Calculated properties

At the r2SCAN level, Na2O20PSi2Sr2Ti4V (No. 5) shows an electronic permittivity of 4.15, a lowest optical vibration at Γ of 60 cm⁻¹, a highest vibration at Γ, with the longitudinal shift of 1078 cm⁻¹ and a mean frequency of the polar vibrations of 120 cm⁻¹.

According to r2SCAN, O13V4W (No. 6) has an electronic permittivity of 5.22, a lowest optical vibration of 18 cm⁻¹, a highest vibration at Γ, with the longitudinal shift of 1088 cm⁻¹, a largest principal refractive index of 2.43 and a largest principal Born charge of V of 9.75 e.

At the r2SCAN level, ordered TlBr0.5Cl0.5 (No. 225) shows an electronic permittivity of 5.40.

At the HSE06 level, TlBiTi2O6 (R3m) shows an electronic permittivity of 5.79, a lowest optical vibration at Γ of 28 cm⁻¹ and a highest vibration at Γ, with the longitudinal shift of 847 cm⁻¹.